[DFT (r2SCAN)] orthorhombic PbCdTi2 [No. 47], Mg atom occupying a Cd lattice site, 1 in 8: density of states within about 0.4 eV of the Fermi level = 0.796 states/eV per atom
[DFT (PBEsol)] In2PAs [P-4m2]: lattice constant a = 4.234 Å, lattice constant c = 5.973 Å
[DFT-LDA] YTaC2 [R-3m], (11-20) surface, 4.9 Å film: density of states within about 0.2 eV of the Fermi level = 0.502 states/eV per atom
[DFT (PBE)] c-boron arsenide, (110) surface plane, 8.5 Å film: surface energy = 1.48 J/m²